Computed values

tetragonal Al4Cu2Fe3Mg (P4/mmm)
functional: r2SCAN+rVV10
largest atomic moment: 2.14 μB
magnetisation: 0.00 T
size of the spin polarisation at Fermi level: 0.00 %
lead of parallel spins over the best other order: -24 meV per magnetic atom

monoclinic MoNa3F6 (P21/c)
functional: DFT-r2SCAN
remark: the magnetic order is undecided
largest atomic moment: 1.70 μB
magnetisation: 0.27 T
lead of parallel spins over the best other order: 0.0 meV per magnetic atom

triclinic CoLiBr2F (P-1)
functional: r2SCAN+U
largest atomic moment: 2.58 μB
magnetisation: 0.00 T
lead of parallel spins over the best other order: -3 meV per magnetic atom

monoclinic Ti2CoSe4 (C2/m)
functional: DFT-PBEsol
largest atomic moment: 0.75 μB
magnetisation: 0.00 T
size of the spin polarisation at Fermi level: 0.00 %
lead of parallel spins over the best other order: -7 meV per magnetic atom

monoclinic SnCr2O5 (C2/c)
functional: r2SCAN+U+rVV10
largest atomic moment: 2.34 μB
magnetisation: 0.00 T
lead of parallel spins over the best other order: -33 meV per magnetic atom

tetragonal iron diindium tetraselenide (FeIn2Se4) (I-4)
functional: r2SCAN+rVV10
largest atomic moment: 3.33 μB
magnetisation: 0.00 T
lead of parallel spins over the best other order: -14.6 meV per magnetic atom

trigonal Mo3O5 (P-3c1)
functional: r2SCAN+U
largest atomic moment: 1.69 μB
magnetisation: 0.00 T

cubic Co7Cs7O16 (P-43m)
functional: r2SCAN+U
largest atomic moment: 2.78 μB
magnetisation: 0.15 T
lead of parallel spins over the best other order: -391 meV per magnetic atom

rhombohedral RuMg2TlO6 (R3)
functional: DFT-HSE06
largest atomic moment: 1.57 μB
magnetisation: 0.00 T
lead of parallel spins over the best other order: -22.7 meV per magnetic atom

orthorhombic IrCo (Pnma)
functional: DFT-r2SCAN
largest atomic moment: 1.92 μB
magnetisation: 0.96 T
size of the spin polarisation at Fermi level: 2 %
lead of parallel spins over the best other order: 68 meV per magnetic atom

MgCr6Sn (I4/mmm)
functional: DFT-r2SCAN
largest atomic moment: 3.44 μB
magnetisation: 0.03 T
size of the spin polarisation at Fermi level: 0.00 %

tetragonal Cu2RaO3 (I41/amd)
functional: r2SCAN+U
largest atomic moment: 0.60 μB
magnetisation: 0.00 T
lead of parallel spins over the best other order: -38 meV per magnetic atom

MgNi2Bi (P-3)
functional: r2SCAN+rVV10
remark: the magnetic order is undecided
largest atomic moment: 0.74 μB
magnetisation: 0.13 T
size of the spin polarisation at Fermi level: 29 %
lead of parallel spins over the best other order: 0.0 meV per magnetic atom

orthorhombic ScMnMgO4 (Imma)
functional: r2SCAN+U
largest atomic moment: 3.40 μB
magnetisation: 0.00 T
lead of parallel spins over the best other order: -38 meV per magnetic atom

monoclinic VAsO4F (C2/c)
functional: r2SCAN+U+rVV10
largest atomic moment: 0.81 μB
magnetisation: 0.00 T
lead of parallel spins over the best other order: -5 meV per magnetic atom

tetragonal Ni3Cr3V (I4mm)
functional: DFT-r2SCAN
largest atomic moment: 2.69 μB
magnetisation: 0.05 T
size of the spin polarisation at Fermi level: 11 %
lead of parallel spins over the best other order: -253 meV per magnetic atom